First-principles data

Crystal & Symmetry & System & Method & Remark & Result & experiment \\
\hline
Cu2In3 & P-3m1 & on the lattice of Pd2In3 & r2SCAN & - & density of states within about 0.2 eV of the Fermi energy 0.385 states/eV per atom; direction-averaged Drude plasma frequency 7.527 eV; ħω_p,ab 7.528 eV; ħω_p,c 7.526 eV; ρ_0λ averaged over transport directions 10.15 10⁻¹⁶ Ω m²; resistivity–mean free path product in the basal plane 10.28 10⁻¹⁶ Ω m² & - \\
ilmenite-type sodium niobate & - & - & DD-r²SCANH & - & calculated VBM–CBM gap 6.9 eV & NaNbO3 (perovskite, Pbcm): band gap 3.3 eV \\
HgZn3Se3Te & P3m1 & - & r2SCAN & - & calculated min. direct gap 0.596 eV & - \\
ScLiTe2 & #156 & - & r2SCAN & doubtful & Tr(κ_L)/3 at 300 K 5.638 W m⁻¹ K⁻¹; lattice contribution to the thermal conductivity normal to the c axis at 300 K 7.025 W m⁻¹ K⁻¹; c-axis component of the lattice thermal conductivity tensor at 300 K 2.865 W m⁻¹ K⁻¹; average κ_L at 300 K (isotopically pure) 5.736 W m⁻¹ K⁻¹ & - \\
Mo7Ge & #200 & - & OFR2 & - & heat of formation 0.0 eV per atom & - \\
ordered Cd0.2Hg0.6Zn0.2S & #44 & at a pressure of 2 GPa & r2SCAN & without LO-TO splitting & highest-frequency Γ mode without LO–TO splitting 301 cm^-1 & - \\
ordered Sr0.5Ca0.5BiBS4 & #8 & - & PET-OMAD-S (machine-learned potential) & doubtful: it relaxed to a cell whose proportions differ from the given one's by over 8% & volume per atom 22 Å^3/atom & - \\
TaW6 & R-3m & - & PBEsol & - & K_0 307 GPa & - \\